Computed values

hexagonal WB2C2 (space group P-6m2, No. 187) by r²SCAN => density 9.55 g/cm³, energy above competing phases 448 meV/atom, cohesive energy 6.89 eV/atom, states at Fermi level 0.12 per eV per atom
rhombohedral Ba8Hf3Zr5O24 (space group R-3m, No. 166) by r²SCAN => density 6.96 g/cm³, energy above competing phases 0 meV/atom, cohesive energy 6.91 eV/atom
trigonal Hf2NH (space group P-3m1, No. 164) by PBEsol => density 13.56 g/cm³, energy above competing phases 49 meV/atom, states at Fermi level 0.17 per eV per atom
orthorhombic InWO4 (space group Cmmm, No. 65) by r2SCAN+U => density 8.29 g/cm³, energy above competing phases -34 meV/atom
YSc2Zr2N5 (space group C2/m) by r²SCAN => density 5.84 g/cm³, energy above competing phases 24 meV/atom, states at Fermi level 0.21 per eV per atom
rhombohedral HfVO3 (space group R-3, No. 148) by r2SCAN+U => density 7.78 g/cm³, energy above competing phases 61 meV/atom
tetragonal Ba2Ti2Fe2As4O (space group I4/mmm, No. 139) by r²SCAN => density 5.83 g/cm³, energy above competing phases 5 meV/atom, cohesive energy 4.66 eV/atom, states at Fermi level 0.38 per eV per atom
rhombohedral YAgO2 (space group R-3m, No. 166) by r²SCAN => density 5.76 g/cm³, energy above competing phases -6 meV/atom, cohesive energy 5.65 eV/atom
jacutingaite-type HgPd2Se3 by r²SCAN => density 8.49 g/cm³, energy above competing phases -23 meV/atom, cohesive energy 3.08 eV/atom, states at Fermi level 0.15 per eV per atom
CoBeAl3 (space group Cmcm) by r²SCAN => density 3.67 g/cm³, energy above competing phases 62 meV/atom, cohesive energy 4.12 eV/atom, states at Fermi level 0.26 per eV per atom
rhombohedral NiGeO3 (space group R-3, No. 148) by r2SCAN+U+rVV10 => density 6.23 g/cm³, energy above competing phases 24 meV/atom
orthorhombic Bi2TeS2 (space group Pnma, No. 62) by r²SCAN => density 6.88 g/cm³, energy above competing phases 43 meV/atom, cohesive energy 2.88 eV/atom
monoclinic WSb2 (space group C2/m, No. 12) by r2SCAN+rVV10 => density 11.13 g/cm³, energy above competing phases 255 meV/atom, cohesive energy 4.41 eV/atom, states at Fermi level 0.34 per eV per atom
monoclinic Cu3Co2AlO6 (space group C2/m, No. 12) by r2SCAN+U => density 6.05 g/cm³, energy above competing phases -5 meV/atom
orthorhombic Cs2CdGeTe4 (space group Pca21, No. 29) by r2SCAN+rVV10 => density 5.01 g/cm³, energy above competing phases 25 meV/atom, cohesive energy 2.85 eV/atom
monoclinic Mg4CrS5 (space group Cc, No. 9) by r²SCAN => density 2.97 g/cm³, energy above competing phases 22 meV/atom, cohesive energy 4.00 eV/atom